DFT results

When a (10-10) slab of hexagonal Y3NiIn2Ga3 (space group P-62m) (d_slab = 12.3 Å) is calculated with r2SCAN+rVV10, the surface energy is 1.15 J/m². We ran r2SCAN on tetragonal GaP (space group P42/mnm) and found that its a-axis lattice constant is 6.656 angstrom, its c is 3.857 angstrom, its crystallographic density D_x is 3.915 g/cm^3, its average nearest-neighbour interatomic distance is 2.342 angstrom and its mean Ga–neighbor distance (4 nearest neighbors) is 2.365 angstrom. Experiment gives GaP (cubic -43m, F-43m) a density of 4130 kg/m³. We ran PBEsol on rhombohedral AlP3 (space group R-3m) and found that its formation energy per atom is -0.26 eV atom⁻¹. When hexagonal HfWN2 (space group P-6) is calculated with HSE06 (remark: doubtful: it includes the strain energy of another functional's geometry), the formation energy per atom is -1.09 eV atom⁻¹. We ran rVV10 on neutral antisite tantalum on the molybdenum sublattice in orthorhombic VMo2TaS8 (space group Imm2) (24-atom cell, chemical potentials of the pure elements) (remark: doubtful: the cell isn't fully relaxed) and found that its formation energy E_f is -0.54 eV. We ran DD-r2SCANH+SOC on a neutral Cu-on-Bi antisite in CuBiSF2 (space group Cmcm) (30-atom cell) (remark: doubtful) and found that its calculated widest DOS gap near the Fermi level E_F is 1.382 eV. We ran r2SCAN on a (10-10) slab of hexagonal UIrAl (space group P-62m) (d_slab = 11.8 Å) and found that its WF is 3.05 eV. We ran PBEsol on the (010) surface of V2Se3 (space group Cm) (15.5 Å film) and found that its average nearest-neighbour interatomic distance is 2.416 angstrom, its distance between the top and bottom atomic planes of the slab is 14.31 angstrom and its minimum nearest-neighbour distance is 2.343 angstrom. When a (0001) slab of rhombohedral Ru (space group R-3m) (d_slab = 10.7 Å) is calculated with optB86b-vdW, the WF is 5.23 eV. Measurements on Ru (P63/mmc) find a work function of 5.52 eV (single crystal, (0001) face, photoemission). When MnPd4Ni4 (space group I4/mmm) is calculated with PBEsol+DMFT, the maximum dynamically screened moment of a d shell in the paramagnetic state is 3.824 μ_B and the largest unscreened (instantaneous) d-shell local moment is 3.941 μ_B. When a (100) slab of orthorhombic Ca2CdAsSb (space group Cmc21) (d_slab = 4.4 Å) is calculated with WC, the calculated smallest direct gap is 0.554 eV. We ran r2SCAN on orthorhombic Sn3TeO4Br2 (space group Amm2) and found that its volume per atom is 19.9 Å^3/atom. When zirconium replacing titanium (site 1 of 3) in monoclinic HfTi5N5 (space group C2/m) (10% Zr-doped) is calculated with OFR2, the near-Fermi-level density of states (DOS, window half-width ≈ 0.4 eV) is 0.466 states/eV per atom. We ran PET-MAD-S 1.6 (machine-learned potential) on tetragonal ordered TlBr0.8I0.2 (space group I4/mmm) and found that its formation energy per atom is -1.04 eV atom⁻¹. We ran PBEsol on neutral antisite silver on the gold sublattice in monoclinic AuAgS4 (space group P2/c) (24 atoms/cell) and found that its calculated E_LUMO − E_HOMO is 0.000 eV. When orthorhombic LaAuSi (space group Cmcm) is calculated with MS1, the near-Fermi-level density of states (DOS, window half-width ≈ 0.4 eV) is 0.507 states/eV per atom.